Task: estimate the DFT-HSE06 result for interstitial C near the interface of Al2O3 on 4H-SiC(0001) (1.7 Å into the 4H-SiC from interface 2, the C face, (000-1), of 4H-SiC against Al2O3, bonded to 2 C at charge +2, bonded to 2 C + 1 Si at charge -2) (remark: one site in one model; shallow levels aren't counted; includes a wider rearrangement of the stack; the defect moves or rebonds away from this site).
Answer: stable charge with the Fermi level at the VBM of 4H-SiC 2 e and stable charge with the Fermi level at the CBM of 4H-SiC -2 e

Task: estimate the r²SCAN on r²SCAN+rVV10 geometries result for an unsupported 6-cation-layer slab model of the brookite TiO2 (010) surface (5 adsorbed H2O per face per 47 Å² surface unit cell, indices based on a 9.2 × 5.4 × 5.1 Å unit cell) (remark: the same calculation in r2SCAN+rVV10 missed its lab check).
Answer: surface energy (mean of both faces, relative to the crystal and free H2O at 0 K) -0.57 J/m2 and energy change from the bare film (per H2O taken up, negative if favorable) -0.959 eV

Task: estimate the ωB97M-V//ωB97X-D3(BJ) result for the reactant adduct of the vapor-phase abstraction step AlCl3 + GeH3 → AlCl2 + GeH3Cl (doublet spin state) (remark: not checked against measurements).
Answer: enthalpy at 298 K relative to the separated reactants -33.0 kJ/mol

Q: What does DFT-r2SCAN give for a Zn atom (bonded to 4 O; 2.53 Å from the defect) at an O vacancy holding two H (charge +2; as one H on metal and a hydroxyl; the missing O was bonded to 2 Ga and 1 Zn; nearest metals Ga at 1.8 Å, Ga at 1.9 Å, Zn at 2.6 Å, Zn at 3.2 Å and Ga at 3.4 Å) in amorphous In-Ga-Zn oxide (In:Ga:Zn = 1:3:6) (remark: not checked against measurements; a learned potential made the glass; without the cell's charged background, about 0.2 eV higher per unit of positive charge; with the core hole its sign may differ)?
A: The initial-state Zn 1s binding-energy shift (relative to its element's mean in the defect-free film) is 0.09 eV and the initial-state Zn 1s binding-energy shift (relative to the same atom without the defect) is 0.61 eV.

Q: What does rev-vdW-DF2 give for the reaction HfCp(NH)Cl* → HfCpCl* + NH* on Hf/N-terminated HfN(100)?
A: The Hf-N distance in the transition state (breaking bond) is 3.41 Å, the magnitude of the transition state's imaginary frequency (rigid slab) is 234 cm-1, the net Bader charge on the adsorbate in the transition state is -1.13 e and the zero-point correction to the forward barrier is -0.05 eV.

Q: What does LAK on r²SCAN geometries give for a Zn atom (bonded to 4 O; 3.94 Å from the defect) at an O vacancy holding one H (charge -1; as H on metal; the missing O was bonded to 2 In and 2 Zn; nearest metals Zn at 1.8 Å, Zn at 2.0 Å, In at 2.3 Å, In at 2.7 Å and Zn at 3.4 Å) in amorphous In-Zn oxide (In:Zn = 1:5) (remark: such values missed their lab check; a learned potential made the glass; it may ionize in a larger cell; metals trap two of the electrons, and in HSE06 such forms are almost never as stable as charge +1)?
A: The quadrupole coupling C_Q of ⁶⁷Zn is -15.5 MHz.

Task: estimate the binary-encounter-Bethe (BEB) theory on G0W0 levels//ωB97X-D3(BJ) result for gaseous ZrMeCl2 (name: dichloro(methyl)zirconium) (remark: not checked against measurements).
Answer: total electron-impact ionization cross section at 8 eV 0.0357 Å², total electron-impact ionization cross section at 10 eV 0.299 Å², total electron-impact ionization cross section at 12 eV 0.749 Å², total electron-impact ionization cross section at 15 eV 2.95 Å², total electron-impact ionization cross section at 20 eV 6.73 Å² and total electron-impact ionization cross section at 30 eV 11.4 Å²

Q: What does HSE06 (relaxed in HSE06) + transition-state theory with r²SCAN prefactors give for interstitial hydrogen in amorphous indium tin oxide (In:Sn = 9:1) (model 6 (153 atoms/cell)) (remark: a learned potential made the glass; the activation energy is too high, to judge by measurements on In-Ga-Zn oxides)?
A: The activation energy of the defect's diffusivity (charge +1, 100 to 400 °C) is 1.42 eV and the log10 of the diffusivity's Arrhenius prefactor in cm²/s (charge +1, 100 to 400 °C) is -0.9.